compound & space group & case & method & remark & result \\
\hline
hexagonal GaN & - & (S_N + Ca_Ga) complex, charge +1, spin 1/2, about Cs symmetry, nucleus: N with 3 Ga at 1.95 to 2.02 Å and 1 Ca at 2.22 Å, with the most spin & DD-PBE0 on HSE06 geometries & - & a_iso(¹⁴N) 26.1 MHz; ¹⁴N anisotropic hyperfine constant b (A∥ = a + 2b) 34.0 MHz; ¹⁴N quadrupole coupling constant e²qQ/h 3.38 MHz; spin density integrated over the atom's Voronoi cell 0.715 electrons \\
2H-MoS2:Re (P63/mmc, [Re] = 7.7×10²⁰ cm⁻³, 4.17% of Mo sites) & - & layered bulk crystal, periodic neutral dopants, pristine r2SCAN+rVV10 cell, no SOC & HSE06 on r2SCAN+rVV10 geometries & not checked against measurements & E(lowest split CBM level, doped) − E_CBM(undoped) -0.065 eV; spectral weight of the lowest sublevel of the split CBM 63 %; energy shift on doping of the second-lowest component of the split conduction band minimum -0.002 eV; spectral weight (split conduction band edge, 2nd-lowest level) 35 % \\
orthorhombic Sb2Se3 & Pnma & vanadium (V, which isn't a vacancy) on Sb's site, on the 4c site with 5 Se neighbours at a mean 2.84 Å & DD-RSH-CAM & - & shortest V–Se bond length, q = 0 2.42 Å; distance of the V atom from the lattice site, charge 0 0.44 Å; shortest V–Se bond length, q = -1 2.60 Å; distance of the V atom from the lattice site, charge -1 0.23 Å \\
wurtzite ZnO & P63mc & (Si_Zn + Ag_Zn) complex, charge +2, spin 1/2, about C1 symmetry, nucleus: O with 3 Zn at 1.93 to 2.02 Å and 1 Ag at 2.09 Å, 2.09 Å from the atom with the most spin & r2SCAN on HSE06 geometries & in a test radical the isotropic part was over 25% off the all-electron value & isotropic hyperfine interaction with the oxygen-17 nucleus -20.4 MHz; ¹⁷O anisotropic hfi parameter (A∥ − a)/2 -19.6 MHz \\
monoclinic Ga2O3 & - & (H_i + Ti_Ga) complex, charge +1, at a 6-fold site of Ga, C1 symmetry, atom: the defect's H, with 1 O as neighbours & r2SCAN & - & d(H···O) to the closest acceptor that O–H points towards 1.88 Å; O···O distance to the nearest acceptor that the O–H bond points toward 2.81 Å; angle at H between the donor O and the nearest acceptor (O) that the O-H group faces 158 deg \\
CH3F adsorbed on Al/Ru-terminated RuAl(110) & - & - & rev-vdW-DF2 & - & intramolecular C–H bond length of the adsorbed species 1.10 Å; intramolecular C–F bond length of the adsorbed species 1.42 Å \\
self-standing TiO2(010) film of 6 cationic layers derived from the bulk brookite structure & - & H2O adsorbed on both surfaces at 5 per 47 Å² each, indexed to lattice parameters 9.2, 5.4 and 5.1 Å & one-shot HSE06 on r2SCAN+rVV10 orbitals and geometries & not checked against measurements; these methods wrongly put other TiO2 phases below rutile & total energy referenced to the bulk P42/mnm rutile phase and isolated H2O molecules (T = 0 K) -138.7 meV per cation; bulk energy difference ΔE (parent crystal minus P42/mnm rutile) -42.7 meV per cation \\
heavily Mg-doped GaAlAs2 (P-4m2) with 3.12% substitution on the Al sublattice (3.4×10²⁰ cm⁻³) & - & ordered alloy, periodic dopants in charge state q = 0, undoped lattice parameters from r2SCAN, w/o SOC & TASK on r2SCAN geometries & the same calculation in HSE06 missed its lab check & computed shift in bandgap energy from the undoped to the doped crystal (host-like band edges) -0.028 eV \\
bare Ge(100), with buckled dimers (p(2×2)) & - & C atom (bonded to H, 2 C and Mg; C-C 1.37 to 1.45 Å, C-Mg 2.52 Å; one of 2 alike) of intact adsorbed MgCp2, coverage 0.78 per nm² & HSE06 ΔSCF on r2SCAN+rVV10 geometries & its lab check passed, but had no case like this; partly dissociated, with a bond stretched by over 18%; less sure, as electrons probably drifted into a level that the hole pulls down & BE(C 1s) relative to E_vac of the surface prior to adsorption (single-line experimental calibration) 289.22 eV \\
aqueous GaCl2(H2O)-OGa(OH)2(H2O) + HCl reaction (Ga–O cleavage, Ga2O3 cluster model) & - & with 3 extra waters treated explicitly, 1 mol L⁻¹ preassembled etchant, metal first coordinates the incoming group & ωB97M-V/C-PCM//B3LYP-D4 & this method missed its lab check; the metal has fewer neighbors than in many solids, so may react far more easily than its film; the metal may hold too few waters; ωB97M-V's barriers on metals are below measured ones; forms with a further bridge, which can be much lower, were left out & free energy of activation ΔG_act (25 °C, max. rise from reactants or any prior minimum) 35.6 kJ/mol; log10 of the per-bond transition state theory rate in s⁻¹ at 25 °C with 1 M preformed etchant complex 6.5 \\
monoclinic HfO2(-111) hydroxylated to 2.3 bridged and 2.3 terminal OH groups/nm² & - & surface O atom (bonded to Hf, and to Ta of the adsorbate; accepting an H bond from O; level with the adsorbate-free surface's top heavy atom) beside the adsorbed product of the step O-H* + Ta(NtBu)(NEt2)3 → O-Ta(NtBu)(NEt2)2* + HNEt2, coverage 0.76 × 10¹⁴ cm⁻² & r2SCAN on r2SCAN+rVV10 geometries & the product may have lower forms & O Bader charge (ground state) -1.18 e; atoms-in-molecules (AIM) charge on O with the core vacancy present and its charge counted -0.73 e \\
rhombohedral perovskite LaAlO3 & - & point defect Ru_La & HSE06 & - & shortest Ru–O bond length, q = +3 1.62 Å; distance of the Ru atom from the lattice site, charge +3 0.80 Å; shortest Ru–O bond length, q = +1 1.93 Å; distance of the Ru atom from the lattice site, charge +1 0.96 Å; shortest Ru–O bond length, q = 0 1.95 Å; distance of the Ru atom from the lattice site, charge 0 0.94 Å \\
ordered Ga0.125Al0.875N & Cm & point defect Mn_i, ordered alloy & DD-RSH-CAM & a lower state may be missing; this method missed its lab check on levels & ZPL for capture of a valence-band hole (initial charge state +1) 4.37 eV; lattice relaxation energy for hole capture by the +1 charge state 0.76 eV; average vibrational quantum for hole capture by a center of charge +1 90 meV; lower limit of the Huang-Rhys parameter for hole capture at q = +1 8.4; classical NMP hole-capture barrier (initial charge state +1) 4.31 eV; free-to-bound emission peak (radiative hole capture, initial q = +1) 3.62 eV \\
non-crystalline In–Ga–Zn oxide with [In]:[Ga]:[Zn] = 3:2:1 & - & In atom (bonded to 5 O; to 6 O without the defect; 2.49 Å from the defect) at an O vacancy holding one H (charge +1; as H on metal; the missing O was bonded to 2 In and 2 Ga; nearest metals Ga at 1.8 Å, Ga at 2.1 Å, In at 2.5 Å, In at 2.6 Å and In at 3.6 Å) & LAK on r2SCAN geometries & such values missed their lab check, which had only other elements; a learned potential made the glass & ¹¹⁵In nuclear quadrupole coupling constant (C_Q) -236 MHz \\
reaction Cu(acac)2* + H* → Cu(acac)* + Hacac* on Al/Cu-terminated θ-CuAl2(101) & - & Hacac: acetylacetone (enol), acac: acetylacetonate & optB88-vdW//rev-vdW-DF2 & this method puts whole depositions too far uphill & ΔE_r (each adsorbed species calculated separately) 0.57 eV \\
Mn transport along the Σ9 (114) symmetric [1-10]-tilt grain boundary in face-centered cubic Cu & - & - & PBEsol & the same calculation in r2SCAN missed its lab check; may depend on the cell's width & energy barrier for Mn interstitial or interstitialcy migration along [1-10] 0.48 eV; energy barrier for Mn interstitial or interstitialcy migration along [22-1] 0.88 eV \\